DFT results

LiTiPtIn in F-43m, no. 216 | MACE-MPA-0 (machine-learned potential) (remark: without LO-TO splitting) | highest Γ-point phonon frequency 361 cm⁻¹
Hg2ZnTe3 in Imm2, no. 44 | Stillinger-Weber (force field) | average volume per atom 31.8 A^3/atom
PtNi3 in R-3m, no. 166 | SOGGA | net spin moment 0.58 Bohr magnetons per atom [experimental value: Ni0.75Pt0.25 (alloy): saturation moment per atom = 0.44 μB]
Ti2SiGe3 in Amm2, no. 38, constrained to the Mo2SiGe3 lattice | DFT-PBEsol | electron-phonon coupling constant λ 0.654 | average distance an electron travels between collisions at 300 K 3.613 nm